## YZrTiNi$_9$ (space group R3m)
HSE06 results
volume: 13.0 Å³/atom

## ordered Mg$_{0.2}$Cd$_{0.4}$Zn$_{0.4}$O (space group C222)
TPSS results
mean electron effective mass: 0.14 m_e